Q: What does OFR2 give for HgAu2GeTe4 [I-42m]?
A: The electronic density of states near the Fermi level (within about 0.2 eV) is 0.136 states/eV per atom.

Q: What does HSE06 give for W2LaSi2C [P4/mmm]?
A: The average volume per atom is 16.2 Å3/atom.

Task: estimate the HSE06 result for In4BAs3Sb2 [Cm].
Answer: formation energy per atom -0.11 eV per atom

Q: What does r2SCAN give for Nb3TaCN [Imm2]?
A: The formation energy per atom is -0.71 eV per atom.

Q: What does rev-vdW-DF2 give for AuZn [P-6m2]?
A: The electronic density of states near the Fermi level (within about 0.2 eV) is 0.379 states/eV per atom.

Q: What does PBEsol give for Na2Mg2AsBi [P4mm]?
A: The C33 is 54.97 GPa, the C44 is 13.74 GPa, the ν_VRH is 0.257, the polycrystalline P-wave velocity is 3.598 km/s, the aggregate shear-wave velocity VS is 2.057 km/s and the Debye temperature ΘD from the average sound velocity is 231.0 K.

Q: What does vdW-DF-cx give for SnGeSe2 [Cm]?
A: The average volume per atom is 25.4 Å3/atom.

Task: estimate the r2SCAN result for W5Mo [C2/m].
Answer: average volume per atom 15.9 Å3/atom

Q: What does PBEsol give for AlSc2YN4 [R-3m] (+1.6% biaxial strain in the (10-10) plane) (remark: without LO-TO splitting)?
A: The maximum zone-center phonon frequency (no LO-TO splitting) is 652 cm^-1.

Task: estimate the PBEsol result for FeP2 [I4/mcm].
Answer: average volume per atom 11.6 Å3/atom

Task: estimate the r²SCAN+D3(BJ)-ATM result for TiSi3C4 [Pmm2] (+0.5% biaxial strain in the (001) plane).
Answer: average volume per atom 11.0 Å3/atom

Task: estimate the PET-OMat-S (machine-learned potential) result for HfCa6Se2S6 [Fm-3m].
Answer: lowest zone-center optical phonon frequency (negative if imaginary) 80.24 cm^-1

Q: What does PBEsol give for RuPbTeO6 [P312] (at 5 GPa)?
A: The average volume per atom is 13.4 Å3/atom.

Q: What does r2SCAN give for Lu4SiGe3O14 [R-3m]?
A: The average electronic part of the relative permittivity is 4.030, the zero-frequency electronic refractive index (directional average) is 2.007 and the signed birefringence (nε − nω) is 0.016.

Task: estimate the HSE06 result for InCuSr2O3S [P4/nmm] (+0.8% biaxial strain in the (001) plane).
Answer: average volume per atom 16.4 Å3/atom

Task: estimate the PBEsol result for Tl4AsBi3 [P-43m].
Answer: average volume per atom 37.6 Å3/atom